Compound; Symmetry; Case; Method; Remark; Result
amorphous In-Ga-Zn oxide (In:Ga:Zn = 3:1:2); -; "O atom (bonded to 1 In, 1 Ga and 1 Zn; 3.69 Å from the defect) at an O vacancy (charge +2; the missing O was bonded to 1 In, 2 Ga and 1 Zn; nearest metals Zn at 2.0 Å, In at 2.1 Å, Ga at 2.2 Å, Ga at 2.3 Å and In at 3.7 Å)"; HSE06 on r2SCAN geometries; "such values missed their lab check; a learned potential made the glass; includes a lasting rearrangement of the glass"; ¹⁷O NMR quadrupolar coupling parameter C_Q 4.42 MHz
clean C54-TiSi2(001) surface; -; reaction pyridine → C5H4N* + H* (by C-H scission), in-plane cell area 1.57 nm²; optB88-vdW//r2SCAN+rVV10; "not checked against measurements; other bonds change too; the slab has a lower form"; ΔE_rxn (separated reactants → adsorbed products) -1.56 eV
amorphous SiO2 with 4.1 OH per nm²; -; "HfCl4 adsorbed on a full inhibitor layer of dichlorodimethylsilane (bound by SiMe2Cl2 + H* → SiC2H6Cl* + HCl; 2.8 per nm²), less one molecule per cell,, 1.45 nm² cell, gas at 10 Pa"; transition-state theory on rev-vdW-DF2//r2SCAN+rVV10; "not checked against measurements; one patch of a glass that a learned potential made; the slab has a lower form; with estimated vibrations"; base-10 logarithm of the equilibrium fractional coverage of the intact adsorbate at 250 °C, without reactions -7.1
amorphous InGaZnO4 (cooled at 270 K/ps); -; "O atom (bonded to 1 In, 1 Ga and 1 Zn; 3.34 Å from the defect) at an O vacancy (charge 0; the missing O was bonded to 1 In, 1 Ga and 2 Zn; nearest metals Ga at 1.5 Å, In at 1.9 Å, Zn at 2.2 Å, Zn at 2.5 Å and In at 3.5 Å)"; r2SCAN; "such values missed their lab check; a learned potential made the glass"; "¹⁷O NMR quadrupolar coupling parameter C_Q 5.63 MHz; electric-field-gradient (EFG) asymmetry η 0.03"
W monomer on a monolayer of Pd strained pseudomorphically to Ru(0001); -; -; r2SCAN+rVV10; "functionals disagree on its spin; the added element's arrangement is assumed"; "d_min(adatom–Pd) at the saddle point of the lowest-energy hopping path 2.38 Å; z_TS − z_top(clean) for the lowest-barrier hop 1.84 Å; Bader charge at the saddle point of the lowest-barrier hop 0.67 e; abs(m_s) of the adatom from Hirshfeld partitioning, saddle point of the lowest-barrier hop 2.34 μ_B"
(2×2)-O_fcc/Ir(111) at θ_O = 0.25; -; reacted SiMeCl3 (split into CH3Cl2Si (on Ir and O) and Cl (on Ir)), areal coverage of 0.98 per square nanometer; r2SCAN on r2SCAN+rVV10 geometries; other products may be lower; work function of the adsorbate-covered surface 5.40 eV
SiH3Cl adsorbate on the silicon-terminated (111) face of CoSi2 already covered by 16.1 additional silicon atoms per square nanometer; -; slab cell with a surface area of 1.12 nm²; rev-vdW-DF2; -; "net QTAIM charge on the adsorbate -0.03 e; ΔWF on adsorption -0.15 eV; highest harmonic vibrational frequency of the adsorbate 2191 cm^-1"
a-InGaZnO (In:Ga:Zn = 2:1:2); -; "H atom (of a hydroxyl; nearest O at 0.998 and 1.64 Å; its O has Zn at 2.09 Å (which has 4 O), In at 2.19 Å (6 O), In at 2.20 Å (6 O)) at interstitial H (charge +1; as a hydroxyl; nearest metals In at 2.6 Å, Zn at 2.7 Å, In at 2.7 Å, In at 2.7 Å and In at 2.8 Å)"; HSE06 on r2SCAN geometries; "such values missed their lab check, which had only other elements; a learned potential made the glass"; "²H quadrupole coupling constant C_Q 0.193 MHz; electric-field-gradient (EFG) asymmetry η 0.07"
Mo(110)-(2×1) with 0.5 ML of O in threefold hollow sites; -; O atom (bonded to C, and to 2 Mo of the surface) of intact adsorbed acetic acid, areal coverage of 0.89 per square nanometer; r2SCAN on r2SCAN+rVV10 geometries; -; "ground-state Bader charge of O -1.27 e; Bader charge on O in the core-hole state, including the charge of the hole -0.79 e; core-hole-induced increase in the adsorbate's Bader electron count (overestimates CT) 0.58"
gas-phase reaction SiMe2(OMe)2 + H2O → SiMe2(OH)(OMe) + MeOH; -; -; transition-state theory on CCSD(T)//PBE0-D3(BJ); "not checked against measurements; the barrier from the reactants' complex may be much higher"; "log10(k′/s⁻¹), with k′ the pseudo-first-order rate constant at 100 Pa co-reactant and 200 °C -10.7; log10(k′/s⁻¹), with k′ the pseudo-first-order rate constant at 100 Pa co-reactant and 300 °C -8.5; log10(k′/s⁻¹), with k′ the pseudo-first-order rate constant at 100 Pa co-reactant and 400 °C -6.9"
NH2/H-terminated Si(100)-(2×1) (one of each per dimer, all NH2 on the same side of the dimer row); -; band of the bend of SiH bonded to three Si (8 modes per cell), 1.2 nm² per periodic cell; r2SCAN+rVV10; -; "intensity-weighted mean harmonic frequency 616 cm^-1; harmonic wavenumber with deuterium substituted for hydrogen 456 cm^-1"
a-InGaZnO (In:Ga:Zn = 5:1:6); -; "O atom (bonded to 3 In and 1 Zn; 2.58 Å from the defect) at an O vacancy holding two H (charge +2; as one H on metal and a hydroxyl; the missing O was bonded to 1 In, 1 Ga and 1 Zn; nearest metals Zn at 1.7 Å, Ga at 2.0 Å, In at 2.8 Å, Zn at 3.3 Å and Zn at 3.3 Å)"; HSE06 on r2SCAN geometries; "such values missed their lab check; a learned potential made the glass; the sign means little, as η is near 1"; ¹⁷O NMR quadrupolar coupling parameter C_Q 1.18 MHz
H interstitial at SiO2/polar GaN interfaces; -; N-face (000-1) GaN/SiO2 interface 2, 2.2 Å on the GaN side, bonded to 1 N in charge state +1, to 3 Ga in charge state -1; HSE06; "one site in one model; a metastable level; this method missed its lab check; includes rebonding"; "vertical charge transition level above the GaN VBM (charge 0 → -1) 2.84 eV; relaxation energy after the vertical transition from charge 0 to -1 1.15 eV; vertical charge transition level above the GaN VBM (charge -1 → 0) 0.83 eV; relaxation energy after the vertical transition from charge -1 to 0 0.86 eV; offset ΔQ of the potential energy minima in the configuration coordinate diagram, 0/-1 2.3 amu^½ Å"
reaction TiOF2(g) + e⁻ → TiF2⁻(g) + O(g); -; -; r2SCAN-D4//ωB97X-D3(BJ); not checked against measurements; E_th (thermochemical, 0 K) 6.12 eV
Mo(110) (clean) vs. a-SiO2 (4.1 OH nm⁻²); -; "initial uptake of bis(ethylbenzene)molybdenum after the inhibitor acetic acid (100 Pa; a full layer wherever it stays), P_prec = 10 Pa"; transition-state theory on optB88-vdW//r2SCAN+rVV10 (no better than guessing on published processes); "r2SCAN+rVV10 missed its lab check on sticking probabilities; first steps on ideal surfaces, not a film's selectivity; one patch of a glass that a learned potential made; the limits are for a further step that takes 1 s or no time; the slab has a lower form; this approach missed its lab check on selectivity; uptake on SiO2 is rough"; "minimum log10 ratio of the uptake rate on Mo(110) to that on SiO2 at 150 °C -0.3; upper bound for the uptake rate on Mo(110) relative to that on SiO2, as log10, at 150 °C 19.1"
4H-SiC; P63mc; O on C's site next to P on C's site, 4H polytype, charge +1, on the C site with 4 Si at 1.89 Å; r2SCAN; such values missed their lab check; "C 1s XPS binding energy shift from the pristine host (initial-state approximation, one atom 4.4 Å away from the defect center) 0.59 eV; C 1s XPS binding energy shift from the pristine host (initial-state approximation, one atom 4.7 Å away from the defect center) 0.47 eV"
single ruthenium adatom at the B-type step edge, with its triangular microfacet, on nickel (111); -; -; RPBE; "the same calculation in r2SCAN+rVV10 missed its lab check on metal adatoms; the adatom is metastable, as it's lower once it enters or rearranges the surface"; energy change on adsorbing a free atom at the step's foot (negative if bound) -4.794 eV
the reaction Al(CH3)2* → Al(CH3)* + CH3* on Cu(111); -; -; harmonic transition-state theory on r2SCAN+rVV10//rev-vdW-DF2; the same calculation in rev-vdW-DF2 missed its lab check on barriers; "log10(k_f/s⁻¹) at 200 °C 6.5; log10(k_f/s⁻¹) at 300 °C 7.4; log10(k_f/s⁻¹) at 400 °C 8.0; log10 k_b (s⁻¹ per site, unit coverages) at 300 °C 9.2"
dissociation of adsorbed CH2CHCCH into adsorbed CH2CHCC and H on the Al/Co-terminated CoAl(110) surface; -; -; harmonic transition-state theory on RPBE//rev-vdW-DF2; -; "log10(k_f/s⁻¹) at 200 °C 5.5; log10(k_f/s⁻¹) at 300 °C 7.0; log10(k_f/s⁻¹) at 400 °C 8.1; log10 k_b (s⁻¹ per site, unit coverages) at 300 °C 5.0; log10 of the reactive sticking coefficient at 300 °C 0.0"
monolayer NbOBr2 (NbOI2 type); -; ε_xx = ε_yy = -2%, geometry optimized from a polar structure; PBEsol with spin-orbit coupling; "not checked against measurements; it has no polar well"; theoretical bandgap energy 0.7 eV
antipolar o-phase of ZrO2 with space group P 2_1/b 2_1/c 2_1/a (Pbca); -; at zero stress; HSE06 on r2SCAN+rVV10 geometries; not checked against measurements; energy relative to the polar o-phase (Pca2_1) -7.4 meV per formula unit
a-ZrO2-coated a-Al2O3; -; "O atom (bonded to 3 Al at 1.80 to 1.94 Å; 2.4 Å from the defect's centre; 2.7 Å into the amorphous Al2O3 from the interface) at an O vacancy (charge 0; 3.1 Å into the amorphous Al2O3 from the interface) in a stack"; HSE06; "one small model of the interface; includes a wider rearrangement of the stack"; net charge on O from ground-state IAO population analysis -0.90 e
unsupported (100) nanosheet comprising 3 cationic layers of t-HfO2 (P42/nmc); -; hkl relative to a 3.6 Å × 3.6 Å × 5.2 Å cell, unpassivated; LDA on r2SCAN+rVV10 geometries; not checked against measurements; E(parent bulk) − E(monoclinic P21/c bulk) 114.6 meV per cation
orthorhombic (Pca2_1) Hf0.5Zr0.5O2(001) ferroelectric capacitor with Mo(110) electrodes at zero bias; -; monodomain layer 8 cation planes thick, ordered cation sublattice, abrupt junctions, bcc Mo strained to be commensurate with the layer, P measured from cubic fluorite, O-rich upper interface (1/2 extra per outermost cation), polarized away from it; LDA on r2SCAN+rVV10 geometries; not checked against measurements; ΔΦ_Bn (top interface, vs. stoichiometric interface) -0.19 eV
the aqueous reaction H2O2 + GeH(GeH3)2(SiH3) → H2O + Ge(OH)(GeH3)2(SiH3); -; undissociated molecules at 1 mol/L in pure water, no explicit solvent; DLPNO-CCSD(T)/CBS//B3LYP-D4 plus ωB97M-V/SMD solvation; checked against only a few measurements; change in Gibbs energy on reaction at 25 °C -355.1 kJ mol⁻¹
a-In-Zn-O (cation ratio In:Zn = 1:1); -; "In atom (with a share of the trapped electrons; neighbours O at 2.25, 2.26, 2.31, 2.33 and 2.50 Å; nearest metal Zn at 3.04 Å; 2.6 Å from the defect) at interstitial H (charge -1; as a hydroxyl; nearest metals In at 2.6 Å, Zn at 2.6 Å, In at 2.6 Å, Zn at 2.7 Å and In at 2.9 Å)"; HSE06 ΔSCF on r2SCAN geometries; "not checked against measurements; a learned potential made the glass; it may ionize in a larger cell; metals trap two of the electrons, and in HSE06 such forms are almost never as stable as charge +1; without the cell's charged background, about 0.2 eV higher per unit of positive charge"; ΔE_B(In 3d) with respect to the pristine-film In average -0.39 eV
Si (Fd-3m) with In on 0.463% of the Si sites (2.3×10²⁰ cm⁻³); -; periodic array of neutral dopants, at the undoped r2SCAN lattice, no spin-orbit coupling; r2SCAN; not checked against measurements; "Fermi level position below the valence band maximum 0.101 eV; depth of E_F below the CB edge 0.812 eV"
polar orthorhombic (Pca21) ZrO2 with Ti on 6.25% of the cation sites; -; (111) film at 0% biaxial strain, one quasi-random Zr30Ti2O64 cell, uniform polarization reversal with oxygen crossing the cation planes, through Pbcm; r2SCAN+rVV10; -; "mean anion–cation relative displacement 0.708 Å; effective charge per anion over the polarisation reversal path -2.02 e"
isolated Rh⁰–Ir⁰ atom pair; -; lowest-energy state found, with respect to the isolated atoms; scalar-relativistic r2SCAN; not checked against measurements; "interaction energy at a separation of 0.9 Å 408.2 eV; interaction energy at a separation of 1 Å 244.2 eV"
amorphous MgSiO3; -; reaction Mg-O + H2O → Mg-OH + H-O of one molecule with one Mg-O bond, at one 1.97 Å bond picked for a low transition state and for a low product, with the attacked Mg bonded to 4 O, and the leaving O to 1 Si and 2 Mg at angles of 91° and 141° to the bond; PBE0-D3(BJ) on r2SCAN+rVV10 geometries; "a learned potential made the glass; the attacked bond doesn't fully break; a higher saddle may lie on the way"; theoretical electronic gap of the cell at k = 0 in the transition state (TS) 6.69 eV
polar o-HfO2 with 3.12% of the cations replaced by Mg and 1.56% of the O sites left vacant as compensation; -; (111)-oriented film at -3% biaxial strain, single Hf31MgO63 special quasirandom structure; r2SCAN+rVV10; not checked against measurements; "orientationally averaged static dielectric constant, clamped cell 19.8; static dielectric constant perpendicular to the film plane at constant strain 21.8; ε_∞ (mean) 4.68; clamped static relative permittivity along a (long axis) 17.3; strain-clamped static dielectric constant ε_bb 20.4; clamped static relative permittivity along the polar axis c 21.7"
Mo1 Si2; I4/mmm, no. 139; freestanding 1.78-nm-thick (101)-oriented thin film, [1-1-1] transport at 300 K, 18 atomic layers, two Si-terminated surfaces with an as-cut outer Si–Mo interlayer distance of 0.99 Å; RPBE on rescaled r2SCAN geometries; not checked against measurements; "conductance per unit width in the ballistic limit 6.98 G₀/nm; conductance per unit cross-section in the ballistic limit 0.301 ×10¹⁵ S/m²; ballistic conductance per unit area relative to bulk 2.07; relative conductivity σ/σ_bulk (constant-τ approximation, same τ for both) 1.15"